Q: What does r²SCAN give for Rb3YbV2O8 (P-3m1)?
A: The average electron effective mass is 47.00 mₑ.

Task: estimate the r²SCAN+rVV10 result for RbMnAuS2 (Cmme).
Answer: average electron effective mass 0.64 mₑ